Relaxed structures from a DFT study of interstitial H at the perfect basal screw dislocation in GaN (P63mc)

They can include metastable forms and reference structures, such as a clean host or a free molecule. Learned potentials proposed many of the starting structures, and made any amorphous part.

The defect in the dipole's cell (Ga288HN288, charge -1), relaxed in r2SCAN:
577
Lattice="16.6421 -15.5336 1.5917 16.5744 15.5336 -1.592 0 0 12.7345" pbc="T T T"
N 23.269 7.447 -0.707
Ga 10.373 8.059 -0.6
N 21.413 4.918 -0.454
N 12.216 7.436 -0.46
Ga 21.435 8.094 -0.535
N 21.436 10.05 -0.501
Ga 12.222 10.659 -0.45
Ga 12.221 5.491 -0.415
N 17.737 7.464 -0.419
Ga 15.897 8.093 -0.398
N 15.901 10.042 -0.386
Ga 17.738 10.685 -0.391
N 15.901 4.867 -0.328
Ga 17.737 5.513 -0.35
N 17.739 12.635 -0.31
Ga 15.9 13.269 -0.271
N 12.201 2.259 -0.196
N 17.723 2.283 -0.186
Ga 15.892 2.917 -0.174
N 15.92 -0.315 0.109
Ga 17.751 0.334 0.064
Ga 12.238 0.315 0.166
N 3.862 2.277 0.22
Ga 29.736 2.912 0.221
N 17.767 -2.898 0.303
Ga 15.931 -2.264 0.279
N 12.245 -2.918 0.376
Ga 21.5 -2.232 0.391
N 10.429 -0.325 0.369
N 26.042 2.255 0.407
Ga 10.413 -2.27 0.523
N 10.405 -5.496 0.646
Ga 7.607 2.901 0.57
N 7.611 4.849 0.626
Ga 26.046 5.479 0.629
Ga 23.306 -4.873 0.726
N 23.292 -2.945 0.788
Ga 6.701 -4.847 0.929
H 24.41 -0.514 0.914
N 24.223 4.84 0.945
Ga 24.203 8.083 0.864
N 27.035 -5.537 0.988
N 6.69 -2.891 0.961
Ga 24.214 2.848 0.974
Ga 9.444 5.478 0.978
N 9.437 7.424 0.98
N 20.499 7.474 1.073
Ga 13.137 8.078 1.141
N 13.147 10.023 1.145
Ga 20.505 10.682 1.109
Ga 4.855 -2.269 1.177
Ga 27.054 -2.286 1.166
N 9.39 2.244 1.241
N 13.145 4.853 1.198
N 18.663 4.879 1.244
Ga 20.5 5.525 1.151
N 14.978 7.45 1.194
Ga 18.66 8.1 1.167
N 18.664 10.051 1.19
Ga 14.98 10.674 1.212
N 28.89 -2.933 1.258
Ga 6.644 0.351 1.323
N 20.489 2.295 1.295
Ga 14.98 5.501 1.253
N 14.993 12.621 1.31
Ga 18.661 13.27 1.291
N 27.163 -0.351 1.409
N 4.839 -0.318 1.4
N 14.966 2.271 1.432
Ga 13.134 2.908 1.385
Ga 18.658 2.924 1.38
N 32.546 -0.314 1.488
Ga 1.155 0.332 1.5
Ga 28.925 0.319 1.508
Ga 20.574 0.351 1.591
N 15.003 -13.258 1.745
N 18.718 -0.3 1.66
Ga 14.998 0.322 1.682
Ga 18.681 -12.609 1.767
N 13.173 -0.324 1.771
N 28.839 2.269 1.819
N 18.698 -10.66 1.922
Ga 15.011 -10.03 1.93
N 15.007 -2.908 1.887
Ga 13.171 -2.273 1.94
Ga 18.71 -2.251 1.877
Ga 4.795 2.927 1.852
N 13.177 -10.671 1.994
Ga 20.534 -10.021 2.01
N 15.01 -8.079 1.994
Ga 18.698 -7.433 2.012
N 18.702 -5.484 1.993
Ga 15.011 -4.857 1.984
N 20.54 -2.887 1.987
Ga 9.443 0.316 1.951
N 6.59 2.241 2.036
Ga 26.996 2.894 1.994
N 20.533 -8.077 2.106
Ga 13.167 -7.449 2.06
N 13.173 -5.499 2.067
Ga 20.544 -4.84 2.068
N 9.467 -8.092 2.229
Ga 9.472 -4.857 2.25
N 9.462 -2.906 2.156
N 26.999 4.849 2.184
Ga 6.662 5.486 2.211
Ga 24.241 -7.465 2.335
N 24.257 -5.521 2.33
Ga 24.308 -2.349 2.425
N 7.635 -5.491 2.497
Ga 7.64 -2.256 2.542
N 24.543 -0.495 2.452
Ga 23.283 5.484 2.538
N 23.27 7.446 2.476
Ga 26.11 -4.91 2.575
N 10.386 4.842 2.608
Ga 10.372 8.061 2.591
Ga 21.435 8.095 2.649
N 26.142 -2.99 2.706
N 23.222 2.235 2.668
N 21.433 4.882 2.734
N 12.214 7.436 2.726
N 21.437 10.049 2.683
Ga 12.219 10.656 2.735
N 3.923 -2.899 2.769
N 7.688 -0.313 2.759
Ga 10.374 2.901 2.831
Ga 12.219 5.49 2.769
Ga 17.738 5.51 2.831
N 17.737 7.461 2.764
Ga 15.897 8.091 2.787
N 15.903 10.04 2.802
Ga 17.74 10.683 2.793
Ga 29.797 -2.277 2.879
Ga 21.421 2.927 2.856
N 15.901 4.865 2.856
N 17.742 12.633 2.877
Ga 15.903 13.267 2.918
Ga 3.904 0.342 3.043
Ga 26.151 0.261 3.038
N 12.2 2.259 2.985
N 17.725 2.279 2.99
Ga 15.893 2.915 3.005
N 2.082 -0.313 3.067
N 29.838 -0.33 3.079
Ga 31.642 0.326 3.114
Ga 17.774 0.33 3.226
N 17.762 -13.256 3.337
N 15.936 -0.314 3.282
N 21.455 -0.323 3.284
Ga 12.235 0.314 3.345
Ga 15.928 -12.615 3.351
Ga 23.242 0.362 3.36
N 3.863 2.276 3.405
Ga 29.758 2.916 3.415
N 15.939 -10.665 3.508
Ga 17.774 -10.022 3.519
N 17.772 -2.897 3.477
Ga 15.935 -2.265 3.458
N 10.426 -0.325 3.55
N 21.462 -10.659 3.604
Ga 12.251 -10.037 3.612
N 17.773 -8.073 3.597
Ga 15.934 -7.44 3.584
N 15.937 -5.49 3.578
Ga 17.777 -4.846 3.572
N 12.243 -2.92 3.557
Ga 21.483 -2.276 3.588
N 26.04 2.235 3.588
N 12.242 -8.084 3.66
Ga 21.463 -7.444 3.712
N 21.466 -5.498 3.684
Ga 12.244 -4.867 3.663
Ga 10.412 -2.269 3.705
Ga 10.399 -7.453 3.805
N 10.405 -5.499 3.828
Ga 7.608 2.902 3.756
N 7.611 4.849 3.812
Ga 26.054 5.485 3.808
N 23.301 -8.099 3.903
Ga 23.31 -4.879 3.903
N 23.286 -2.947 3.945
Ga 24.204 8.089 4.045
Ga 6.702 -4.846 4.111
N 6.691 -2.891 4.144
N 24.222 4.846 4.123
N 27.03 -5.533 4.187
Ga 24.232 2.884 4.158
Ga 9.443 5.481 4.163
N 9.433 7.427 4.166
Ga 27.047 -2.292 4.34
Ga 20.5 5.516 4.326
N 20.499 7.467 4.251
Ga 13.134 8.082 4.326
Ga 18.66 8.098 4.348
N 13.143 10.028 4.333
Ga 20.505 10.684 4.292
N 28.883 -2.935 4.444
Ga 4.855 -2.269 4.361
N 9.391 2.244 4.426
N 13.142 4.856 4.382
N 18.66 4.878 4.426
Ga 14.976 5.503 4.434
N 14.975 7.452 4.377
N 18.665 10.049 4.374
Ga 14.977 10.676 4.397
Ga 6.644 0.351 4.507
N 20.469 2.281 4.483
N 14.984 12.624 4.495
Ga 18.662 13.271 4.476
N 27.124 -0.357 4.584
N 4.839 -0.318 4.585
N 14.959 2.27 4.608
Ga 13.129 2.909 4.566
Ga 18.645 2.924 4.56
N 32.558 -0.317 4.689
Ga 1.162 0.333 4.691
Ga 28.898 0.317 4.687
Ga 14.989 0.321 4.849
Ga 20.512 0.342 4.825
N 15.021 -13.258 4.936
N 13.167 -0.325 4.947
N 18.682 -0.31 4.85
Ga 18.681 -12.609 4.951
N 28.836 2.268 5
Ga 4.795 2.93 5.037
N 18.698 -10.66 5.106
Ga 15.018 -10.028 5.115
N 15.006 -2.91 5.064
Ga 13.17 -2.273 5.12
Ga 18.694 -2.261 5.063
Ga 9.443 0.316 5.135
N 13.186 -10.668 5.182
Ga 20.535 -10.02 5.195
N 15.012 -8.078 5.177
Ga 13.17 -7.448 5.243
Ga 18.697 -7.435 5.196
N 13.173 -5.498 5.25
N 18.698 -5.488 5.175
Ga 15.011 -4.858 5.166
N 20.525 -2.898 5.179
N 6.589 2.242 5.22
Ga 26.996 2.9 5.167
N 20.534 -8.075 5.291
Ga 20.54 -4.848 5.256
N 9.463 -2.904 5.339
N 24.363 -0.333 5.344
N 9.467 -8.089 5.412
Ga 9.474 -4.855 5.431
N 27 4.856 5.365
Ga 6.663 5.491 5.396
Ga 24.239 -7.458 5.52
N 24.25 -5.512 5.513
Ga 24.263 -2.246 5.519
N 7.636 -5.488 5.68
Ga 7.641 -2.255 5.725
Ga 23.27 5.502 5.714
N 23.267 7.458 5.653
Ga 26.086 -4.871 5.755
N 23.193 2.261 5.838
N 10.385 4.845 5.793
Ga 10.365 8.08 5.771
Ga 21.431 8.1 5.827
N 26.085 -2.933 5.879
N 7.688 -0.312 5.942
N 21.423 4.891 5.916
N 12.206 7.445 5.909
N 17.733 7.464 5.945
N 21.437 10.053 5.865
Ga 12.208 10.669 5.917
N 3.924 -2.898 5.953
Ga 10.374 2.903 6.016
Ga 21.396 2.937 6.039
N 15.894 4.869 6.037
Ga 12.216 5.497 5.953
Ga 17.73 5.514 6.01
Ga 15.894 8.094 5.969
N 15.901 10.044 5.985
Ga 17.738 10.685 5.976
Ga 29.786 -2.272 6.062
Ga 26.053 0.299 6.133
N 17.738 12.635 6.059
Ga 15.899 13.27 6.101
Ga 3.906 0.343 6.229
N 12.2 2.259 6.169
N 17.702 2.281 6.166
Ga 15.876 2.919 6.185
N 2.086 -0.313 6.256
N 29.813 -0.325 6.263
Ga 31.625 0.326 6.299
Ga 17.715 0.332 6.397
N 17.767 -13.255 6.525
Ga 15.935 -12.614 6.541
N 15.894 -0.32 6.456
N 21.423 -0.312 6.473
Ga 12.236 0.315 6.527
Ga 15.925 -2.268 6.64
Ga 23.223 0.38 6.61
N 3.864 2.278 6.59
Ga 29.75 2.915 6.599
N 15.942 -10.664 6.696
Ga 17.776 -10.022 6.704
N 12.245 -2.918 6.74
N 17.759 -2.907 6.659
N 10.426 -0.325 6.733
N 26.004 2.26 6.747
N 21.463 -10.655 6.789
Ga 12.255 -10.033 6.795
N 12.243 -8.08 6.843
N 17.773 -8.074 6.781
Ga 15.933 -7.441 6.769
N 15.933 -5.493 6.762
Ga 12.246 -4.865 6.846
Ga 17.773 -4.853 6.756
Ga 21.461 -2.263 6.776
Ga 21.468 -7.439 6.896
N 21.472 -5.492 6.866
Ga 10.413 -2.269 6.888
Ga 7.609 2.904 6.94
Ga 10.401 -7.447 6.987
N 10.406 -5.494 7.01
N 7.611 4.851 6.995
Ga 26.055 5.504 6.985
N 23.303 -8.092 7.089
Ga 23.309 -4.838 7.071
N 23.288 -2.892 7.087
Ga 24.202 8.093 7.227
Ga 6.702 -4.844 7.294
N 6.691 -2.889 7.327
Ga 24.201 2.947 7.304
N 24.22 4.895 7.29
Ga 9.44 5.489 7.344
N 9.427 7.439 7.344
N 27.014 -5.507 7.362
N 20.494 7.479 7.431
Ga 4.857 -2.268 7.545
Ga 27.017 -2.263 7.509
Ga 20.485 5.531 7.503
Ga 13.132 8.089 7.508
Ga 18.655 8.104 7.531
N 13.139 10.036 7.511
Ga 20.504 10.686 7.474
N 28.854 -2.919 7.622
N 9.392 2.245 7.61
N 13.141 4.858 7.565
N 18.646 4.886 7.606
Ga 14.974 5.506 7.619
N 14.972 7.456 7.561
N 18.663 10.053 7.557
Ga 14.973 10.68 7.578
N 27.038 -0.321 7.716
Ga 6.646 0.352 7.691
N 20.425 2.29 7.652
Ga 18.614 2.935 7.737
N 14.974 12.629 7.674
Ga 18.661 13.272 7.657
N 4.842 -0.317 7.769
N 14.959 2.272 7.796
Ga 13.128 2.911 7.751
N 32.547 -0.315 7.871
Ga 1.155 0.333 7.875
Ga 28.843 0.321 7.852
N 18.591 -0.321 8.005
Ga 14.983 0.321 8.039
Ga 20.398 0.344 7.959
N 15.014 -13.257 8.12
Ga 18.684 -12.607 8.138
N 13.162 -0.324 8.134
Ga 18.682 -2.265 8.243
N 28.809 2.272 8.177
Ga 4.797 2.93 8.22
N 18.701 -10.657 8.292
Ga 15.017 -10.028 8.3
N 15.004 -2.91 8.251
Ga 13.168 -2.272 8.306
Ga 9.446 0.317 8.319
Ga 26.97 2.91 8.332
N 13.184 -10.669 8.367
Ga 20.537 -10.013 8.38
N 15.011 -8.078 8.362
Ga 13.169 -7.446 8.428
Ga 18.695 -7.437 8.381
N 13.172 -5.497 8.434
N 18.695 -5.492 8.36
Ga 15.01 -4.858 8.351
Ga 20.537 -4.855 8.437
N 20.514 -2.919 8.354
N 24.277 -0.29 8.412
N 6.591 2.242 8.404
N 20.537 -8.066 8.477
N 9.464 -2.902 8.523
N 26.991 4.861 8.543
N 9.468 -8.075 8.593
Ga 9.474 -4.854 8.615
Ga 6.663 5.495 8.576
Ga 24.234 -7.433 8.703
N 24.238 -5.477 8.694
Ga 24.237 -2.212 8.69
N 23.263 7.469 8.836
N 7.636 -5.484 8.863
Ga 26.078 -4.847 8.937
Ga 7.642 -2.255 8.909
N 23.16 2.366 8.92
Ga 23.26 5.513 8.894
Ga 10.367 8.078 8.947
N 10.385 4.847 8.973
Ga 21.427 8.104 9.011
N 21.434 10.056 9.048
N 3.923 -2.896 9.136
N 26.063 -2.899 9.058
N 7.69 -0.312 9.126
N 21.404 4.92 9.094
Ga 12.217 5.497 9.136
N 12.208 7.444 9.091
N 17.734 7.468 9.13
Ga 12.208 10.675 9.098
Ga 29.774 -2.267 9.238
Ga 10.375 2.905 9.199
Ga 21.36 2.973 9.19
N 15.894 4.869 9.221
Ga 17.73 5.518 9.198
Ga 15.894 8.096 9.152
N 15.9 10.046 9.165
Ga 17.737 10.687 9.159
N 17.737 12.637 9.24
Ga 25.989 0.34 9.282
Ga 15.897 13.271 9.279
N 2.085 -0.312 9.436
N 29.78 -0.319 9.426
Ga 3.906 0.343 9.411
N 12.201 2.26 9.355
N 17.706 2.281 9.36
Ga 15.879 2.919 9.374
N 21.239 -0.344 9.531
Ga 31.604 0.326 9.475
N 15.892 -0.319 9.65
Ga 17.713 0.33 9.593
Ga 23.03 0.468 9.624
N 17.763 -13.254 9.708
Ga 15.929 -12.615 9.725
Ga 12.238 0.315 9.716
N 17.76 -2.904 9.848
Ga 15.924 -2.267 9.827
N 3.864 2.278 9.772
Ga 29.734 2.913 9.777
N 15.94 -10.665 9.88
Ga 17.774 -10.021 9.889
N 15.933 -5.491 9.947
Ga 17.773 -4.851 9.94
N 12.246 -2.917 9.927
Ga 21.442 -2.242 9.944
N 10.428 -0.325 9.919
N 25.974 2.269 9.918
N 21.465 -10.655 9.971
Ga 12.249 -10.033 9.978
N 12.241 -8.08 10.027
N 17.772 -8.073 9.966
Ga 15.932 -7.44 9.954
Ga 12.246 -4.864 10.032
Ga 21.472 -7.425 10.083
N 21.482 -5.472 10.055
Ga 10.414 -2.269 10.074
Ga 7.608 2.903 10.121
Ga 10.4 -7.443 10.172
N 10.406 -5.49 10.195
N 7.611 4.851 10.176
Ga 26.045 5.504 10.167
N 23.303 -8.088 10.267
Ga 23.316 -4.799 10.267
N 23.313 -2.815 10.312
Ga 24.169 2.946 10.447
Ga 24.199 8.087 10.415
N 27.019 -5.511 10.529
Ga 6.701 -4.845 10.479
N 6.691 -2.889 10.511
N 24.212 4.899 10.463
Ga 9.441 5.487 10.526
N 9.431 7.436 10.525
N 20.495 7.486 10.619
Ga 4.856 -2.269 10.728
Ga 27.008 -2.261 10.695
N 13.144 4.855 10.747
Ga 20.487 5.539 10.695
N 14.975 7.454 10.744
Ga 13.135 8.085 10.689
Ga 18.656 8.106 10.717
N 13.142 10.032 10.688
N 18.662 10.055 10.74
Ga 20.504 10.683 10.66
N 28.852 -2.91 10.803
N 9.391 2.245 10.792
N 20.458 2.295 10.842
N 18.652 4.885 10.791
Ga 14.978 5.504 10.804
Ga 14.976 10.679 10.761
Ga 18.66 13.271 10.84
N 26.985 -0.309 10.883
Ga 6.646 0.351 10.874
Ga 13.132 2.909 10.937
Ga 18.635 2.932 10.926
N 14.982 12.628 10.855
N 4.841 -0.317 10.952
N 32.545 -0.314 11.04
Ga 28.826 0.32 11.022
N 14.964 2.271 10.986
Ga 1.153 0.333 11.052
Ga 20.423 0.335 11.134
N 18.613 -0.316 11.208
Ga 14.993 0.322 11.235
N 15 -13.258 11.301
Ga 18.683 -12.607 11.32
N 13.169 -0.323 11.323
N 15.006 -2.908 11.44
Ga 18.687 -2.262 11.432
N 28.795 2.268 11.357
Ga 4.796 2.929 11.403
N 13.177 -10.671 11.549
N 18.7 -10.658 11.475
Ga 15.011 -10.029 11.483
N 15.009 -8.078 11.546
N 18.699 -5.485 11.544
Ga 15.01 -4.857 11.536
N 20.526 -2.895 11.548
Ga 13.17 -2.272 11.492
Ga 9.445 0.316 11.503
Ga 26.952 2.907 11.515
Ga 20.536 -10.016 11.56
Ga 13.167 -7.447 11.612
Ga 18.697 -7.433 11.563
N 13.172 -5.497 11.619
Ga 20.541 -4.841 11.626
N 6.59 2.242 11.586
N 20.535 -8.07 11.654
N 9.463 -2.904 11.707
N 26.982 4.856 11.724
N 9.467 -8.075 11.776
Ga 9.472 -4.856 11.801
Ga 6.663 5.49 11.758
Ga 24.236 -7.443 11.88
N 24.248 -5.489 11.871
N 7.634 -5.487 12.048
Ga 24.303 -2.313 12.005
Ga 23.096 0.505 11.953
Ga 26.103 -4.889 12.126
Ga 7.641 -2.256 12.093
Ga 23.278 5.479 12.096
N 23.224 2.436 12.161
N 10.386 4.845 12.156
N 26.13 -2.964 12.255
N 3.923 -2.897 12.32
N 7.689 -0.312 12.31
Ga 29.783 -2.268 12.42
Ga 10.375 2.902 12.381
Ga 21.392 2.972 12.391
N 24.529 -0.501 12.577
N 2.083 -0.312 12.616
N 29.795 -0.318 12.589
Ga 3.904 0.342 12.593
Ga 26.21 0.332 12.616
Ga 31.615 0.327 12.647
N 21.435 -0.293 12.732
N 17.759 -13.255 12.889
Ga 15.925 -12.614 12.903
N 15.939 -10.665 13.061
Ga 17.774 -10.021 13.071
N 17.773 -8.072 13.149
Ga 15.933 -7.44 13.137
N 15.936 -5.49 13.13
Ga 17.775 -4.847 13.126
N 21.463 -10.656 13.154
Ga 12.241 -10.037 13.161
N 12.239 -8.083 13.21
N 21.466 -5.5 13.236
Ga 12.244 -4.866 13.216
Ga 21.463 -7.444 13.264
N 23.303 -8.094 13.448
Ga 10.397 -7.45 13.358
